SevenNet-l3i5 (machine-learned potential) gives monoclinic Co2PtNiSi4 (cobalt platinum nickel silicide) (No. 6) (+1.2% uniaxial strain along [010]) a ΔE vs. the undeformed cell of 0.256 meV atom⁻¹ and a uniaxial stress (+ tensile, − compressive) of 0.533 GPa.
MACE-MPA-0 (machine-learned potential) gives a sheet of Sb2OS2 (+2.4% uniaxial strain in its plane, at right angles to a shortest lattice vector) a ΔE vs. the undeformed cell of 1.610 meV atom⁻¹ and an in-plane uniaxial stress (+ tensile, − compressive) of 0.500 N/m.
LDA gives monoclinic Sn4S3Se5 (No. 8) (-4.5% biaxial strain in the (010) plane) a ΔE vs. the undeformed cell of 28.14 meV atom⁻¹ and a mean in-plane stress σ_∥ (positive = tensile) of -4.379 GPa.
r2SCAN+rVV10 gives hexagonal MoCrS4 (molybdenum chromium sulfide) (No. 187) (-1.2% biaxial strain in the (0001) plane) a ΔE vs. the undeformed cell of 4.411 meV atom⁻¹ and a mean in-plane stress σ_∥ (positive = tensile) of -3.492 GPa.
r2SCAN predicts that HfSnGe4Si2O16 (Cm) (-3% biaxial strain in the (100) plane) has a ΔE vs. the undeformed cell of 31.98 meV atom⁻¹ and a mean in-plane stress σ_∥ (positive = tensile) of -17.38 GPa.
MACE-MPA-0 (machine-learned potential) predicts that gallium antimonide-I (+1% uniaxial strain along [110]) has a ΔE vs. the undeformed cell of 0.620 meV atom⁻¹ and a uniaxial stress (+ tensile, − compressive) of 0.663 GPa.
GFN1-xTB (tight binding) gives trigonal GaAlP2 (gallium aluminum phosphide) (No. 156) (-1% uniaxial strain along [1-100]) a ΔE vs. the undeformed cell of 0.702 meV atom⁻¹ and a uniaxial stress (+ tensile, − compressive) of -1.031 GPa.
CHGNet 0.3.0 (machine-learned potential) gives cubic Ti-Ni-Al compound TiNi4Al (No. 216) (-2.4% biaxial strain in the (001) plane) a ΔE vs. the undeformed cell of 8.411 meV atom⁻¹ and a mean in-plane stress σ_∥ (positive = tensile) of -4.781 GPa.
MEAM (force field) predicts that cubic Mg-Li compound MgLi2 (No. 227) (-1% biaxial strain in the (001) plane) has a ΔE vs. the undeformed cell of 0.312 meV atom⁻¹ and a mean in-plane stress σ_∥ (positive = tensile) of -0.245 GPa.
vdW-DF-C09 gives tetragonal MgZn2O3 (magnesium zinc oxide) (No. 119) (-2.4% biaxial strain in the (001) plane) a ΔE vs. the undeformed cell of 4.725 meV atom⁻¹ and a mean in-plane stress σ_∥ (positive = tensile) of -2.665 GPa.
PBE gives InGaS3 (R-3) (+1.5% uniaxial strain along [0001]) a ΔE vs. the undeformed cell of 1.469 meV atom⁻¹ and a uniaxial stress (+ tensile, − compressive) of 1.519 GPa.
MACE-MPA-0 (machine-learned potential) predicts that trigonal In2CS (No. 156) (-1% biaxial strain in the (0001) plane) has a ΔE vs. the undeformed cell of 1.482 meV atom⁻¹ and a mean in-plane stress σ_∥ (positive = tensile) of -1.192 GPa.
r2SCAN predicts that Ruddlesden-Popper Sr2ZrO4 (I4/mmm) (-4.5% biaxial strain in the (001) plane, other dimensions held) has a ΔE vs. the undeformed cell of 72.89 meV atom⁻¹ and a mean in-plane stress σ_∥ (positive = tensile) of -18.58 GPa.
PET-MAD-S 1.6+D3(BJ) (machine-learned potential) gives monoclinic AlB5N5P (No. 8) (+1.5% shear strain between [100] and [010]) a ΔE vs. the undeformed cell of 1.247 meV atom⁻¹ and a shear component of the stress tensor of 2.616 GPa.
PET-MAD-S 1.6 (machine-learned potential) gives trigonal Mg4GeSiO8 (No. 156) (-0.8% uniaxial strain along [0001]) a ΔE vs. the undeformed cell of 0.657 meV atom⁻¹ and a uniaxial stress (+ tensile, − compressive) of -2.463 GPa.
MACE-MPA-0 (machine-learned potential) predicts that orthorhombic tantalum(V) oxide (Ta2O5) (No. 65) (+1.5% uniaxial strain along [001]) has a ΔE vs. the undeformed cell of 5.995 meV atom⁻¹ and a uniaxial stress (+ tensile, − compressive) of 8.827 GPa.